Task: estimate the ωB97M-V//ωB97X-D3(BJ) result for the gas-phase dissociative ionization e⁻ + Sb(SiMe3) → Sb⁺ + SiMe3 + 2 e⁻ (remark: not checked against measurements; an atom's spin-orbit lowering may be too small).
Answer: Eth (thermochemical, 0 K) 10.98 eV

Q: What does PBE0-D3(BJ)//ωB97X-D3(BJ) give for the SiBr⁻ + Cl dissociation channel of electron attachment to an isolated SiClBr molecule (remark: not checked against measurements)?
A: The Eth (thermochemical, 0 K) is 2.94 eV.

Task: estimate the ωB97M-V//ωB97X-D3(BJ) result for Cl⁻ production by DEA to gas-phase TiCl₃(OCH₂CF₃) with TiCl₂(OCH₂CF₃) as the neutral fragment (remark: not checked against measurements).
Answer: Eth (thermochemical, 0 K) 0.15 eV

Task: estimate the r2SCAN-D4//ωB97X-D3(BJ) result for the gas-phase dissociative electron attachment e⁻ + SiF3(dmp) → SiF2(dmp) + F⁻ (dmp: 3-dimethylaminopropyl) (remark: not checked against measurements).
Answer: Eth (thermochemical, 0 K) 3.39 eV

Task: estimate the r2SCAN-D4//ωB97X-D3(BJ) result for the gas-phase dissociative electron attachment e⁻ + c-C4H8 → C4H7 (SMILES [CH]1CCC1) + H⁻ (parent molecule: cyclobutane) (remark: not checked against measurements).
Answer: Eth (thermochemical, 0 K) 3.27 eV

Q: What does r2SCAN-D4//ωB97X-D3(BJ) give for Cl⁻ production by DEA to gas-phase ZrCl₃Br with ZrCl₂Br as the neutral fragment (remark: not checked against measurements)?
A: The Eth (thermochemical, 0 K) is 1.37 eV.

Task: estimate the ωB97M-V//ωB97X-D3(BJ) result for the gas-phase ion-pair formation e⁻ + GePhCl3 → GeCl3⁻ + Ph⁺ + e⁻ (remark: not checked against measurements).
Answer: Eth (thermochemical, 0 K) 7.94 eV

Q: What does B2GP-PLYP-D3(BJ)//ωB97X-D3(BJ) give for the gas-phase dissociative ionization e⁻ + HfF3(OH) → HfF2(OH) + F⁺ + 2 e⁻ (remark: not checked against measurements)?
A: The Eth (thermochemical, 0 K) is 24.29 eV.

Task: estimate the CCSD(T)//ωB97X-D3(BJ) result for the gas-phase ion-pair formation e⁻ + SiHMe(OEt) → SiHMe⁻ + OEt⁺ (rearranged) + e⁻ (remark: not checked against measurements).
Answer: Eth (thermochemical, 0 K) 9.38 eV

Task: estimate the r2SCAN-D4//ωB97X-D3(BJ) result for the gas-phase dissociative ionization e⁻ + c-C4H6F2 → C4H5F2⁺ (SMILES FC1(F)[CH]CC1) (rearranged) + H + 2 e⁻ (parent molecule: 1,1-difluorocyclobutane).
Answer: Eth (thermochemical, 0 K) 11.12 eV

Task: estimate the PBE0-D3(BJ)//ωB97X-D3(BJ) result for the gas-phase dissociative ionization e⁻ + ZnHPh → ZnPh + H⁺ + 2 e⁻ (remark: not checked against measurements).
Answer: Eth (thermochemical, 0 K) 16.85 eV

Task: estimate the ωB97M-V//ωB97X-D3(BJ) result for the polar dissociation of an isolated TiFCl₂ molecule to TiFCl⁺ and Cl⁻ by electron impact (remark: not checked against measurements).
Answer: Eth (thermochemical, 0 K) 9.00 eV

Q: What does B2GP-PLYP-D3(BJ)//ωB97X-D3(BJ) give for the gas-phase electron-impact dissociative ionization TaH₅ + e⁻ → H⁺ + TaH₄ + 2e⁻ (remark: not checked against measurements)?
A: The Eth (thermochemical, 0 K) is 16.19 eV.

Q: What does B2GP-PLYP-D3(BJ)//ωB97X-D3(BJ) give for the OH⁺ + MoF₄ + 2e⁻ fragmentation channel of gas-phase MoF₄(OH) under electron impact (remark: not checked against measurements)?
A: The Eth (thermochemical, 0 K) is 16.32 eV.

Task: estimate the PBE0-D3(BJ)//ωB97X-D3(BJ) result for the negative-ion formation pathway Hf(OH) + e⁻ → OH⁻ + Hf in the gas phase (remark: not checked against measurements; an atom's spin-orbit lowering may be too small).
Answer: Eth (thermochemical, 0 K) 3.98 eV

Task: estimate the PBE0-D3(BJ)//ωB97X-D3(BJ) result for SnCl₂⁻ formation through loss of neutral OH in DEA to gaseous SnCl₂(OH) (remark: not checked against measurements).
Answer: Eth (thermochemical, 0 K) 0.21 eV

Q: What does r2SCAN-D4//ωB97X-D3(BJ) give for the gas-phase ion-pair formation e⁻ + AgCl(PMe3) → Ag(PMe3)⁺ + Cl⁻ + e⁻ (remark: not checked against measurements)?
A: The Eth (thermochemical, 0 K) is 6.23 eV.

Task: estimate the r2SCAN-D4//ωB97X-D3(BJ) result for F⁻ production by DEA to gas-phase CHFCl₂ with CHCl₂ as the neutral fragment (remark: not checked against measurements).
Answer: Eth (thermochemical, 0 K) 1.19 eV

Task: estimate the CCSD(T)//ωB97X-D3(BJ) result for the gas-phase dissociative electron attachment e⁻ + Re(O)Me → ReO + CH3⁻ (remark: not checked against measurements; some of this molecule's thresholds have a large triples correction; a ground state's spin is unsure; lacks the spin-orbit correction).
Answer: Eth (thermochemical, 0 K) 3.01 eV

Q: What does r2SCAN-D4//ωB97X-D3(BJ) give for the gas-phase dissociative ionization e⁻ + ZrCl3(OMe) → ZrCl3⁺ + OCH3 + 2 e⁻ (remark: not checked against measurements)?
A: The Eth (thermochemical, 0 K) is 12.60 eV.

Task: estimate the CCSD(T)//ωB97X-D3(BJ) result for the gas-phase dissociative electron attachment e⁻ + TiMeCl2 → TiMeCl⁻ + Cl (remark: not checked against measurements; a ground state's spin is unsure; spin-contaminated).
Answer: Eth (thermochemical, 0 K) 3.89 eV

Q: What does ωB97M-V//ωB97X-D3(BJ) give for the gas-phase dissociative ionization e⁻ + MgO → Mg⁺ + O + 2 e⁻ (remark: not checked against measurements; spin-contaminated)?
A: The Eth (thermochemical, 0 K) is 9.79 eV.

Q: What does B2GP-PLYP-D3(BJ)//ωB97X-D3(BJ) give for the gas-phase dissociative ionization e⁻ + MgH(vinyl) → MgH⁺ + C2H3 + 2 e⁻ (remark: not checked against measurements)?
A: The Eth (thermochemical, 0 K) is 10.02 eV.

Q: What does ωB97M-V//ωB97X-D3(BJ) give for the gas-phase dissociative ionization e⁻ + SiCl2(NEtMe) → SiCl(NEtMe) + Cl⁺ + 2 e⁻ (remark: not checked against measurements)?
A: The Eth (thermochemical, 0 K) is 15.57 eV.

Task: estimate the PBE0-D3(BJ)//ωB97X-D3(BJ) result for the gas-phase dissociative ionization e⁻ + MoCl4(NMe2) → MoCl3(NMe2)⁺ + Cl + 2 e⁻ (remark: not checked against measurements).
Answer: Eth (thermochemical, 0 K) 9.77 eV

Task: estimate the CCSD(T)//ωB97X-D3(BJ) result for the gas-phase electron-impact dissociative ionization e + COCl₂ → CCl₂⁺ + O + 2e (remark: not checked against measurements).
Answer: Eth (thermochemical, 0 K) 16.33 eV

Q: What does CCSD(T)//ωB97X-D3(BJ) give for the ionizing electron–Ir(N₂) collision yielding N₂⁺ + Ir + 2e in the gas phase (remark: not checked against measurements)?
A: The Eth (thermochemical, 0 K) is 16.46 eV.

Task: estimate the ωB97M-V//ωB97X-D3(BJ) result for the gas-phase dissociative electron attachment e⁻ + Te(OH)(OEt) → Te(OEt) + OH⁻ (remark: not checked against measurements).
Answer: Eth (thermochemical, 0 K) 1.12 eV

Task: estimate the B2GP-PLYP-D3(BJ)//ωB97X-D3(BJ) result for the gas-phase dissociative electron attachment e⁻ + HfCl2(NMe2)2 → HfCl2(NMe2) + NMe2⁻ (remark: not checked against measurements).
Answer: Eth (thermochemical, 0 K) 3.79 eV

Q: What does ωB97M-V//ωB97X-D3(BJ) give for the gas-phase dissociative ionization e⁻ + Ru(OH)2 → Ru(OH) + OH⁺ + 2 e⁻ (remark: not checked against measurements)?
A: The Eth (thermochemical, 0 K) is 16.85 eV.

Task: estimate the B2GP-PLYP-D3(BJ)//ωB97X-D3(BJ) result for the gas-phase ion-pair formation e⁻ + Ru(CO)3(PH3) → Ru(CO)3⁻ + PH3⁺ + e⁻ (remark: not checked against measurements).
Answer: Eth (thermochemical, 0 K) 9.47 eV

Q: What does r2SCAN-D4//ωB97X-D3(BJ) give for the gas-phase dissociative ionization e⁻ + HMe-amd → CH3NC(CH3)NH + CH3⁺ + 2 e⁻ (parent molecule: N,N'-dimethylacetamidine)?
A: The Eth (thermochemical, 0 K) is 13.16 eV.